When cubic ZnBe₃Se₄ (No. 215) is calculated with r²SCAN+rVV10, the formation energy is -0.89 eV/atom.
When fresnoite (Ba₂TiSi₂O₈) is calculated with DFT (PBEsol), the maximum effective transverse piezoelectric coefficient e31,f is 2.06 C/m2.
When monoclinic Hg₃HfTe₂Cl₆ (No. 14) is calculated with AMSET (on r²SCAN's bands), the electron drift mobility in the photodiode is 1.6 cm2/V·s and the hole drift mobility in the photodiode is 0.8 cm2/V·s.
When triclinic Ca₅Mo₂N₇ (No. 2) is calculated with r2SCAN meta-GGA, the shear modulus is 42 GPa and the E-modulus is 108 GPa.
When tetragonal V₃Te₂ (No. 139) is calculated with r²SCAN+rVV10, the density ρ is 6.83 g cm⁻³, the energy above the convex hull of competing phases is 247 meV per atom, the atomisation energy per atom is 4.22 eV/atom and the DOS at E_F is 0.42 per eV per atom.
When hexagonal Ti₂InN (No. 194) is calculated with isotropic Eliashberg theory in PBEsol, with spin-orbit coupling, the superconducting critical temperature T_c (isotropic Migdal–Eliashberg, SOC included) is 0.5 K.
When rhombohedral Li₆MgAl₂ (No. 166) is calculated with r²SCAN, from the Fermi surface, the direction-averaged plasma frequency is 4.67 eV.
We ran r2SCAN meta-GGA on monoclinic Zr₂AlGe (No. 11) and found that its density ρ is 6.08 g cm⁻³, its energy above the convex hull of competing phases is 23 meV per atom, its atomisation energy per atom is 5.47 eV/atom and its DOS at E_F is 0.44 per eV per atom.
We ran r2SCAN meta-GGA on RuCu2Al7 (P4/mnc) and found that its density ρ is 4.59 g cm⁻³, its energy above the convex hull of competing phases is 18 meV per atom, its atomisation energy per atom is 4.27 eV/atom and its DOS at E_F is 0.22 per eV per atom.
When AcSi3 (P63/mmc) is calculated with r2SCAN meta-GGA, the magnetic moment is 0.00 μ_B/atom.
When tetragonal MgZr₄N₅ (No. 87) is calculated with r2SCAN meta-GGA, the lowest principal value of ρ_e-ph at 300 K from r2SCAN with any correction for spin-orbit interaction is 12.60 micro-ohm cm.
When the trigonal Sc₃PtCu₂(101̄2) surface (No. 164) is calculated with r2SCAN meta-GGA, the surface formation energy is 1.41 J/m².
We ran r2SCAN meta-GGA on trigonal Zr₂O (No. 164) and found that its bulk modulus B is 172 GPa.
We ran HSE06 hybrid DFT on monoclinic FePSe (No. 14) and found that its theoretical minimum direct energy gap is 1.20 eV.
We ran r²SCAN, for the best-conducting or the mean polarisation on rhombohedral Zr₃O (No. 167) (remark: above a zero of ε1 at 0.31 eV that is too damped to count) and found that its lowest plasmon energy (best-conducting or mean polarization) is 14.50 eV.
When the (100) surface of Y2Ni4AlSi3 (P-4m2) (no spin) is calculated with r2SCAN meta-GGA, the surface formation energy is 1.83 J/m².